Calculated properties

At the HSE06 ΔSCF on r2SCAN geometries level, an O atom (neighbours Zn at 2.10 Å (which has 4 O), In at 2.11 Å (4 O), In at 2.28 Å (5 O), In at 2.42 Å (5 O); 2.45 Å from the defect) at an O vacancy (charge 0; the missing O was bonded to 3 In; nearest metals In at 1.7 Å, In at 1.8 Å, In at 2.1 Å, Zn at 3.1 Å and In at 3.2 Å) in a-InGaZnO4 (remark: not checked against measurements; a learned potential made the glass) shows an O 1s core-level binding energy shift relative to the O average in the defect-free film of -0.85 eV. At the r2SCAN ΔSCF on HSE06 geometries level, an O atom (bonded to 3 Hf at 2.00 to 2.19 Å; 4.4 Å into the amorphous Hf0.5Zr0.5O2 from the interface) in a stack of amorphous Hf0.5Zr0.5O2/amorphous SiO2 heterostructure (remark: atoms' shifts narrowly missed their lab check; one small model of the interface) shows a ΔBE(O 1s) vs. the amorphous Hf0.5Zr0.5O2 interior mean of -0.37 eV. At the HSE06 ΔSCF on r2SCAN geometries level, an O atom (neighbours Ga at 1.81 Å (which has 4 O), Ga at 1.85 Å (4 O), Zn at 2.13 Å (4 O), In at 2.35 Å (6 O); 3.1 Å from the defect) at an O vacancy (charge +2; the missing O was bonded to 1 In, 1 Ga and 2 Zn; nearest metals Zn at 2.3 Å, Zn at 2.3 Å, Ga at 2.9 Å, Ga at 3.2 Å and In at 3.7 Å) in amorphous oxide with a metal composition of In:Ga:Zn = 4:2:3 (remark: not checked against measurements; a learned potential made the glass; includes a lasting rearrangement of the glass; without the cell's charged background, about 0.2 eV higher per unit of positive charge) shows an O 1s core-level binding energy shift relative to the O average in the defect-free film of 1.31 eV. At the HSE06 ΔSCF level, an O atom (bonded to 2 Si at 1.64 to 1.67 Å with an angle of 122°; 4.5 Å from the defect's centre; 0.9 Å into the amorphous SiO2 from the interface at the Si face (0001) of 4H-SiC) at an O vacancy (charge 0; 3.0 Å into the amorphous SiO2 from the interface at the Si face (0001) of 4H-SiC) in a stack of SiO2 (nitrided) on SiC (4H polytype, polar planes) (remark: atoms' shifts narrowly missed their lab check; one small model of the interface) shows an O 1s BE shift vs. the same atom without the defect of -0.02 eV. At the r2SCAN ΔSCF level, a hydroxyl's O at interstitial H (charge +1) in a-InGaO (In:Ga = 1:2) (remark: a learned potential made the glass; without the cell's charged background, about 0.2 eV higher per unit of positive charge; some sites include a lasting rearrangement of the glass) shows an O 1s core-level shift (CLS) averaged over 8 sites and referenced to the mean O binding energy in the defect-free film of 1.05 eV, a XPS binding-energy shift of O 1s from the oxygen average in the defect-free film (lowest value among 8 sites) of 0.61 eV and an O 1s binding energy minus its mean over O atoms in the defect-free film, highest of 8 sites of 1.61 eV. According to LAK ΔSCF on r2SCAN geometries, an O atom (of a hydroxyl; neighbours Zn at 2.03 Å (which has 5 O), Zn at 2.07 Å (4 O), In at 2.48 Å (6 O); H at 0.970 Å; 0.97 Å from the defect) at interstitial H (charge -1; as a hydroxyl; nearest metals Zn at 2.4 Å, Zn at 2.5 Å, Zn at 2.6 Å, In at 2.8 Å and Zn at 3.1 Å) in amorphous oxide with a metal composition of In:Ga:Zn = 1:1:2 (remark: a learned potential made the glass; it may ionize in a larger cell; metals trap two of the electrons, and in HSE06 such forms are almost never as stable as charge +1; without the cell's charged background, about 0.2 eV higher per unit of positive charge) has an O 1s core-level binding energy shift relative to the O average in the defect-free film of 1.25 eV. At the r2SCAN ΔSCF level, an O atom (neighbours Ga at 1.89 Å (which has 4 O), Ga at 1.93 Å (4 O), In at 2.17 Å (5 O), In at 2.56 Å (5 O); 1.69 Å from the defect) at an O vacancy (charge +2; the missing O was bonded to 3 In and 1 Ga; nearest metals In at 2.1 Å, Ga at 2.1 Å, In at 2.4 Å, In at 2.7 Å and Ga at 3.1 Å) in a-InGaO (In:Ga = 2:1) (remark: not checked against measurements; a learned potential made the glass; without the cell's charged background, about 0.2 eV higher per unit of positive charge) shows an O 1s core-level binding energy shift relative to the O average in the defect-free film of 1.27 eV. According to PBEsol ΔSCF on HSE06+D3(BJ) geometries, an O atom (bonded to 2 Hf at 1.94 to 1.99 Å with an angle of 110°; 0.0 Å from the defect's centre; 1.2 Å into the amorphous HfO2 from the interface) at an O dangling bond (backed by two Hf) (charge -1; 1.2 Å into the amorphous HfO2 from the interface) in a stack of monolayer MoS2 capped with amorphous HfO2 (remark: atoms' shifts narrowly missed their lab check; one small model of the interface) has an O 1s core-level shift with respect to the mean binding energy in the interior of a-HfO2 without the defect of -0.89 eV, an initial-state contribution to the O 1s core-level shift relative to the mean line position inside defect-free amorphous HfO2 of -0.70 eV and a core-hole screening part of the oxygen 1s XPS peak shift from the mean position inside the defect-free amorphous HfO2 layer of -0.19 eV. At the PBEsol ΔSCF on r2SCAN+rVV10 geometries level, an O atom (in CO2; bonded to C) of reacted CO2 (turned into C2H3O2 (with CH3 from the slab, on Si)) on α-cristobalite SiO2(101) with OSiMe3 and OH coverages of 2.4 and 2.4 nm⁻² (adsorbed at an areal density of 0.61/nm²) (remark: not checked against measurements; one of several forms of this termination; other products may be lower) shows an O 1s binding energy shift relative to O bonded to C in gas-phase CO2 of -4.32 eV. According to r2SCAN ΔSCF, a vacancy of Ti in rutile TiO2 in P42/mnm (charge -4, atom: O with 2 Ti at 1.80 to 1.81 Å, 2.1 Å from the defect) (remark: such values missed their lab check) has an O 1s XPS chemical shift relative to the defect-free host of -0.45 eV, an initial-state contribution to the O 1s core-level shift relative to the perfect crystal of -0.36 eV and a final-state relaxation contribution to the O 1s BE shift from the perfect-lattice value of -0.09 eV. According to RPBE ΔSCF on r2SCAN+rVV10 geometries, an O atom (in C5HF6O2; bonded to C, and to 3 Mo of the surface; one of 2 alike) of reacted hexafluoroacetylacetone (enol) (split into C5HF6O2 (on Mo) and H (on O)) on Mo(110), with half a layer of O in threefold hollows (2×1) (coverage 0.89 per nm²) (remark: not checked against measurements; other products may be lower) has a core-level O 1s binding-energy shift (relative to O bonded to C in gaseous Hhfac, after adding the adsorbate-free surface's work function) of -1.73 eV. According to LAK ΔSCF on r2SCAN geometries, an O atom (neighbours In at 2.06 Å (which has 5 O), In at 2.11 Å (5 O), In at 2.11 Å (6 O); 2.98 Å from the defect) at an O vacancy holding one H (charge +1; as H on metal; the missing O was bonded to 4 In; nearest metals In at 2.1 Å, In at 2.2 Å, In at 2.3 Å, In at 2.6 Å and In at 3.5 Å) in amorphous oxide with a metal composition of In:Ga:Zn = 10:1:1 (remark: not checked against measurements; a learned potential made the glass; without the cell's charged background, about 0.2 eV higher per unit of positive charge) has an O 1s core-level binding energy shift relative to the O average in the defect-free film of 0.04 eV. According to RPBE ΔSCF on r2SCAN+rVV10 geometries, an O atom (in Cl3MoO; bonded to Mo, and to 3 Co of the surface) of the adsorbed product of the step MoOCl4 → MoOCl3* + Cl* on Co(0001) (clean surface) (adsorbed at an areal density of 1.19/nm²) (remark: not checked against measurements; the product may have lower forms) has an O 1s BE shift (after adding the work function of the surface without adsorbates, reference: O attached to Mo in MoOCl4 vapor) of -3.78 eV. According to PBEsol ΔSCF on r2SCAN+rVV10 geometries, an O atom (bonded to C and Al, and to Al of the surface) of intact adsorbed AlMe2(OiPr) on amorphous Al2O3 surface at a coverage of 7.2 OH per nm² (adsorbed at an areal density of 0.90/nm²) (remark: not checked against measurements; one small patch, and a learned potential made the glass; the surface is metastable, as it has a lower form; a bond of the surface opens) has an O 1s core-level shift with respect to O bound to C and Al in gaseous dimethylaluminum isopropoxide of 0.23 eV. According to LAK ΔSCF on r2SCAN geometries, an O atom (bonded to 1 Ti at 1.96 Å and 2 Hf at 2.00 to 2.13 Å; 2.7 Å from the defect's centre; 1.9 Å into the amorphous HfO2 from the electrode's outer plane) at interstitial F (1.8 Å into the amorphous HfO2 from the electrode's outer plane) in a stack of TiN(001)/a-HfO2/a-SiO2/TiN(001) with 1.7 nm⁻² of excess O (remark: atoms' shifts narrowly missed their lab check; one small model of the interface; includes a wider rearrangement of the stack; the shift's zero is unsure by a few tenths of an eV) has an O 1s core-level shift relative to the mean binding energy 3 to 5.5 Å from the metal in defect-free amorphous HfO2 of -0.94 eV. According to LAK ΔSCF on r2SCAN geometries, an O atom (neighbours Ga at 1.87 Å (which has 4 O), In at 2.15 Å (6 O), In at 2.19 Å (5 O), In at 2.62 Å (5 O); 2.85 Å from the defect) at interstitial H (charge -1; as H on metal; nearest metals In at 1.7 Å, Ga at 2.6 Å, Zn at 2.7 Å, Ga at 2.8 Å and Zn at 3.1 Å) in amorphous oxide with a metal composition of In:Ga:Zn = 2:1:3 (remark: not checked against measurements; a learned potential made the glass; usually not the lowest form at this charge; includes a lasting rearrangement of the glass; without the cell's charged background, about 0.2 eV higher per unit of positive charge) has an O 1s core-level binding energy shift relative to the O average in the defect-free film of 0.37 eV. At the PBEsol ΔSCF on HSE06 geometries level, an O atom (bonded to 2 Si at 1.62 to 1.67 Å with an angle of 129°; 5.1 Å from the defect's centre; 0.8 Å into the amorphous SiO2 from the interface) at interstitial H (charge -1; 0.7 Å into the amorphous SiO2 from the interface) in a stack of SiO2 on Si0.75Ge0.25(001) strained to Si (remark: atoms' shifts narrowly missed their lab check; one small model of the interface; the alloy is an ordered stand-in) shows an O 1s BE shift vs. the same atom without the defect of -0.37 eV, an O 1s initial-state shift referenced to the same atom without the defect of -0.39 eV and a final-state contribution to the O 1s core-level shift relative to the same atom without the defect of 0.02 eV. At the r2SCAN ΔSCF on r2SCAN+rVV10 geometries level, an O atom (bonded to 3 Ir of the surface) of reacted N2O (split into N2 (on Ir) and O (on Ir)) on Ir(111)-(2×2)-O (θ = 1/4, fcc sites) (adsorbed at an areal density of 0.98/nm²) (remark: not checked against measurements; other products may be lower) shows an O 1s BE shift (after adding the work function of the surface without adsorbates, reference: O attached to N in N2O vapor) of -6.26 eV, an O 1s initial-state shift vs. N-bound O in N2O(g), adsorbate-free surface work function added of -0.24 eV and a screening term in ΔEB(O 1s) relative to N-bound O in N2O(g), with the adsorbate-free work function φ added to the Fermi-referenced EB of -6.02 eV. At the r2SCAN ΔSCF on HSE06 geometries level, an O atom (bonded to 1 Ga at 1.97 Å and 2 In at 2.12 to 2.17 Å; 2.0 Å into the amorphous InGaZnO4 from the interface) in a stack of amorphous HfO2 on amorphous InGaZnO4 (remark: atoms' shifts narrowly missed their lab check; one small model of the interface) shows a ΔBE(O 1s) vs. the amorphous InGaZnO4 interior mean of -0.08 eV. According to PBEsol ΔSCF on r2SCAN geometries, the complex formed by the C vacancy and O replacing C in 4H-SiC in P6_3mc, #186 (4H polytype, charge +2, on the C site with 4 Si at 1.89 Å and the C site with 4 Si at 1.88 to 1.90 Å, atom: O with 3 Si at 1.83 to 1.86 Å, part of the defect) (remark: such values missed their lab check) has an O 1s XPS chemical shift vs. O on the C site (q = +2) of -0.40 eV. At the HSE06 ΔSCF level, an O atom (bonded to 2 Si at 1.61 to 1.66 Å with an angle of 133°; 5.2 Å from the defect's centre; 1.6 Å into the amorphous SiO2 from the interface) at a regular Si-Si bond with added F (charge -1; 0.4 Å into the Si from the interface) in a stack of SiO2 on Si(001) (model 3) (remark: atoms' shifts narrowly missed their lab check; one small model of the interface; the passivant doesn't stay bonded at the defect; the named bond stays whole, and another breaks) shows an O 1s core-level shift with respect to the mean binding energy in the interior of a-SiO2 without the defect of -1.43 eV. At the LAK ΔSCF on r2SCAN geometries level, an O atom (neighbours Ga at 1.86 Å (which has 4 O), Zn at 1.93 Å (4 O), In at 2.28 Å (5 O), In at 2.63 Å (4 O); 2.73 Å from the defect) at an O vacancy (charge 0; the missing O was bonded to 2 In and 2 Zn; nearest metals In at 1.8 Å, In at 2.2 Å, Zn at 2.4 Å, Zn at 3.0 Å and Zn at 3.4 Å) in amorphous oxide with a metal composition of In:Ga:Zn = 1:1:4 (remark: not checked against measurements; a learned potential made the glass; it may ionize in a larger cell) shows an O 1s core-level binding energy shift relative to the O average in the defect-free film of 0.31 eV. At the PBEsol ΔSCF on r2SCAN+rVV10 geometries level, an O atom (bonded to Ru, and to 2 Ru of the surface; one of 2 alike) of intact adsorbed RuO4 on bare Ru(0001) (coverage 0.99 per nm²) (remark: not checked against measurements; partly dissociated, with a bond stretched by over 18%; at best metastable, as a reacted form is lower) shows an O 1s BE shift (after adding the work function of the surface without adsorbates, reference: O attached to Ru in RuO4 vapor) of -4.27 eV. At the r2SCAN ΔSCF on HSE06 geometries level, an O atom (bonded to 3 Al at 1.81 to 2.02 Å; 4.3 Å from the defect's centre; 5.2 Å into the amorphous Al2O3 from the interface) at an O vacancy (charge +2; 5.1 Å into the amorphous Al2O3 from the interface) in a stack of amorphous Al2O3/amorphous InGaZn4O7 heterostructure (remark: atoms' shifts narrowly missed their lab check; one small model of the interface; includes a wider rearrangement of the stack) shows an O 1s BE shift vs. the same atom without the defect of 0.74 eV.